HfSiO4 in I41/amd, interstitial Al by r2SCAN (remark: the guest may have taken a host atom's site; may be far off, from a poor partition) => Bader charge of the Al atom in charge state -1 2.57 e, Bader charge of the Al atom in charge state -3 2.40 e
substitutional Al_Ti in the a-Al2O3-based stack between TiN(001) electrodes, O excess 5.2 nm⁻², 2.0 Å from the electrode's outer plane at interface 1, at a site bonded to 5 N + 1 O, 8.6×10¹³ per cm² by PBEsol (remark: one site in one model; the defect moves or rebonds away from this site; includes another atom's leaving its site) => Bader charge on Al 2.54 e
ordered Hf0.5Zr0.5O2 in P-1, Al-for-Hf substitution (AlHf), an ordered alloy by r2SCAN => Bader charge of the Al atom in charge state +1 2.60 e, Bader charge of the Al atom in charge state -1 2.59 e
α-AlF3(01-12) at its fivefold-coordinated site, top Al atom (originally bonded to 5 F) carrying 2 NMe2 (the surface has 2 F fewer), 1.92 nm² cell by r2SCAN+rVV10 (remark: a state may be metastable) => Al Bader charge 2.59 e, total Bader charge on the ligands -1.52 e, outward relaxation of the Al atom 2.23 Å, minimum Al-surface bond length 1.79 Å, number of surface bonds retained by the Al atom 2
β-MoSi2 in P6_222, interstitial Al (Al_i) by r2SCAN (remark: the guest may have taken a host atom's site; may be far off, from a poor partition) => Bader charge of the Al atom in charge state +3 2.03 e, Bader charge of the Al atom in charge state +2 2.02 e, Bader charge of the Al atom in charge state +1 2.03 e
(0001) surface of fluorinated α-Al2O3, 15.3 F atoms/nm², top Al atom (originally bonded to 3 O and 3 F) carrying 1 OH (the surface has 1 F fewer), 1.37 nm² cell by r2SCAN+rVV10 => Al Bader charge 2.62 e, total Bader charge on the ligands -0.84 e, outward relaxation of the Al atom 0.02 Å, minimum Al-surface bond length 1.76 Å, number of surface bonds retained by the Al atom 5
GeSi3 in P-4m2, interstitial Al, an ordered alloy by r2SCAN (remark: may be far off, from a poor partition) => Bader charge of the Al atom in charge state +1 1.62 e
2H-MoTe2 in P6_3/mmc, interstitial Al (Al_i) by r2SCAN+rVV10 => Bader charge of the Al atom in charge state +2 1.67 e, Bader charge of the Al atom in charge state +1 1.45 e
substitutional Al_Ti in a TiN(111)/o-Hf0.5Zr0.5O2/TiN(111) stack, in the electrode's outer plane at interface 1, at a site bonded to 3 N + 1 O + 1 Zr, 6.3×10¹³ per cm² by HSE06 (remark: one site in one model; includes another atom's leaving its site; run without spin; unstable Bader basins) => Bader charge on Al 0.35 e
WO3 in P2_1/c, Al-for-W substitution (AlW) by r2SCAN (remark: this charge state isn't settled) => Bader charge of the Al atom in charge state +2 2.61 e, Bader charge of the Al atom in charge state +1 2.61 e, Bader charge of the Al atom in charge state 0 2.62 e, Bader charge of the Al atom in charge state -3 2.62 e
t-ZrO2, interstitial Al (Al_i) by r2SCAN => Bader charge of the Al atom in charge state +3 2.58 e, Bader charge of the Al atom in charge state +1 2.57 e
substitutional Al_Ti in the a-HfO2-based stack between TiN(001) electrodes, O excess 5.2 nm⁻², 0.9 Å from the electrode's outer plane at interface 1, at a site bonded to 5 N + 1 O, 8.6×10¹³ per cm² by PBEsol (remark: one site in one model; the defect moves or rebonds away from this site; includes another atom's leaving its site) => Bader charge on Al 2.48 e